PBE+D3(BJ) run on ordered NbS₁.₅Te₀.₅ in P3m1, neutral niobium-site vacancy (6-fold site), 24-atom supercell, elemental reference states finished: formation energy E_f = 5.9 eV
PET-OMAD-S+D3(BJ) (machine-learned potential) run on InGa₂AlO₆ in R3, neutral indium on the aluminum site, 40-atom supercell, elemental reference states finished: formation energy E_f = 4.2 eV